ordered Sn0.25Ge0.75O2 (No. 5), Ga_Ge (site 2 of 2), 1-in-6 replacement
functional: SevenNet-l3i5 (machine-learned potential)
substitution energy: 1.61 eV

orthorhombic magnesium germanium nitride (No. 33), Au_Mg, 1-in-8 replacement
functional: PBEsol+D3
remark: doubtful: it includes the strain energy of another functional's geometry
substitution energy: 5.26 eV

CsKNa2Te2 (C2/m), Hg substituting for Na, 1 in 8
functional: SevenNet-l3i5 (machine-learned potential)
substitution energy: 1.27 eV

Fe6Co3Pt4Ni3 (No. 65), Ag_Co (next to 8 Fe and 4 Pt), 1-in-6 replacement
functional: DFT-PBEsol
substitution energy: 0.83 eV

triclinic niobium trisulphide, Ti_Nb (site 2 of 2), 1-in-8 replacement
functional: rVV10
substitution energy: -0.69 eV

bcc vanadium metal, Na_V, 1-in-32 replacement
functional: DFT-PBEsol
substitution energy: 3.99 eV

CaRu2Ga3 (No. 63), Au_Ru, 1-in-8 replacement
functional: DFT (r2SCAN)
substitution energy: -0.19 eV

InSn (P-6m2), Cd substituting for In, 1 in 18
functional: DFT-PBEsol
substitution energy: 0.17 eV

ScFeAl5 (P4/mmm), Ni substituting for Fe, 1 in 4
functional: SCAN
remark: doubtful: it includes the strain energy of another functional's geometry
substitution energy: -1.17 eV

quadruple perovskite SrFe4Cu3O12 (No. 204), Ag_Cu, 1-in-6 replacement
functional: DFT-PBEsol
remark: doubtful
substitution energy: 1.40 eV

NaAgIn2Te4 (No. 82), Pb_Ag, 1-in-4 replacement
functional: PET-OMAD-S (machine-learned potential)
substitution energy: 0.20 eV

FeCo2InN (No. 10), Cr_Co, 1-in-12 replacement
functional: DFT-PBEsol
substitution energy: -0.24 eV

cubic perovskite BaMoO3 (No. 221), Si_Mo, 1-in-8 replacement
functional: rev-vdW-DF2
remark: doubtful
substitution energy: -0.20 eV

ScGaAl (No. 187), Cd_Ga, 1-in-12 replacement
functional: PET-OMAD-S (machine-learned potential)
substitution energy: 0.65 eV

MoSi5C6 (P3m1), Sb substituting for Si (site 4 of 5), 1 in 20
functional: MS-PBEl
remark: doubtful: it includes the strain energy of another functional's geometry
substitution energy: 3.84 eV

In2Ga6Se7S, Br substituting for Se (site 1 of 7) in a sheet, 1 in 14
functional: MACE-MPA-0 (machine-learned potential)
substitution energy: 0.19 eV

K2LiBO3 (No. 1), N_O (site 3 of 3), 1-in-18 replacement
functional: r2SCAN+rVV10
remark: doubtful: it includes the strain energy of another functional's geometry
substitution energy: 5.05 eV

Co3Sn7 (No. 229), Ga_Sn (7-fold site), 1-in-28 replacement
functional: DFT (r2SCAN)
remark: doubtful
substitution energy: -0.48 eV

FeGa (No. 166), Si_Ga (site 1 of 3), 1-in-13 replacement
functional: DFT (r2SCAN)
substitution energy: -0.65 eV

FeSi2 (iron disilicide) (No. 123), Re_Si, 1-in-16 replacement
functional: MACE-MPA-0 (machine-learned potential)
substitution energy: 1.39 eV

Ba2ZrSnO6 (No. 139), S_O, 1-in-18 replacement
functional: DFT (r2SCAN)
substitution energy: 3.82 eV

Pd7SnP2Te2 (No. 139), Sb_Te, 1-in-4 replacement
functional: MACE-MPA-0 (machine-learned potential)
substitution energy: 0.12 eV

LaTaN2O (Fmm2), S substituting for N (4-fold site), 1 in 12
functional: DFT (r2SCAN)
substitution energy: 1.12 eV

A15 Ta3Au, Y_Ta, 1-in-24 replacement
functional: DFT-PBEsol
substitution energy: 0.45 eV

La5Ga2 (C2/c), Cd substituting for Ga, 1 in 8
functional: DFT (r2SCAN)
substitution energy: 0.74 eV

ZrNiAuAl (No. 187), Pd_Ni, 1-in-8 replacement
functional: DFT (r2SCAN)
substitution energy: -0.50 eV

Cs3MoO3F3 (No. 146), Ta_Mo, 1-in-4 replacement
functional: DFT (r2SCAN)
substitution energy: -0.56 eV

Y4P3Se (No. 139), Hf_Y (next to 5 P and 1 Se), 1-in-16 replacement
functional: DFT (LDA)
remark: doubtful: it includes the strain energy of another functional's geometry
substitution energy: 1.23 eV

ordered In0.125Ga0.875P0.625As0.375 (No. 6), N_P (site 1 of 5), 1-in-10 replacement
functional: DFT (r2SCAN)
substitution energy: 1.65 eV

Sr3ScTa2O9 (No. 164), K_Sr (site 2 of 2), 1-in-6 replacement
functional: hybrid DFT (HSE06)
substitution energy: 0.35 eV

CaTi2O4 (No. 63), Bi_Ca, 1-in-6 replacement
functional: MS0
remark: doubtful: it includes the strain energy of another functional's geometry
substitution energy: 7.06 eV

WMoRu3Co3 (No. 187), Fe_Ru, 1-in-9 replacement
functional: WC
remark: doubtful: it includes the strain energy of another functional's geometry
substitution energy: 0.12 eV